Task: estimate the PBEsol result for BaMgAgGa (space group No. 160).
Answer: elastic constant C$_{13}$ 19.39 GPa, elastic constant C$_{33}$ 47.59 GPa, elastic constant C$_{44}$ 7.14 GPa, ν (Hill average) 0.326, polycrystalline longitudinal sound velocity 3.282 km/s and polycrystalline shear wave velocity 1.668 km/s

Task: estimate the LDA result for Nb$_2$W$_2$O$_{11}$ (space group No. 166) (remark: doubtful: it includes the strain energy of another functional's geometry).
Answer: ΔH$_f$ -2.5 eV/atom

Q: What does BEEF-vdW give for Ta2W2S7Te (space group P3m1)?
A: The density of states within about 0.4 eV of the Fermi energy is 0.364 states/eV per atom.

Q: What does HSE06 give for SnSi$_3$C (space group No. 160)?
A: The calculated band gap E$_g$ is 0.0 eV.

Task: estimate the r2SCAN+SOC result for the (11-20) surface of GdAl2Si2 (space group P-3m1) (4.2 Å film).
Answer: net magnetic moment μ 1.4 μ_B/atom

Task: estimate the PBEsol result for Cd substituting for Si (site 5 of 5) in 15R-SiC (space group R3m) (1 in 35).
Answer: net spin magnetisation per cell 1.986 μ_B and maximum spin magnetic moment on a single atom 0.184 μ_B

Q: What does HSE06 give for CsLiTeCl$_6$ (space group No. 149)?
A: The atomic volume is 34 Å^3/atom.

Q: What does optPBE-vdW give for Ga substituting for In (site 3 of 3) in Sc3In5 (space group Cmmm) (1 in 20) (remark: doubtful: it includes the strain energy of another functional's geometry)?
A: The substitution energy E$_{sub}$ is -0.1 eV.

Q: What does PBEsol give for the (10-10) surface of SrZnO2 (space group P3121) (11.4 Å film)?
A: The EA is 2.4 eV.

Q: What does HSE06 give for a (100) film of Au8Ag3 (about 13 Å thick ({510} on the underlying cubic axes), with Cu for the outermost Au)?
A: The density of states within about 0.2 eV of the Fermi energy is 0.205 states/eV per atom.

Q: What does PBEsol+DMFT give for Sn$_\text{Ga}$ in MnCoGa$_2$ (space group No. 139) (1 of 16 replaced)?
A: The maximum long-time d-shell magnetic moment in the paramagnetic phase is 2.608 μ_B and the maximum equal-time d-shell moment is 2.958 μ_B.

Task: estimate the LDA result for ScNiAl (space group No. 157).
Answer: density of states within about 0.4 eV of the Fermi energy 0.715 states/eV per atom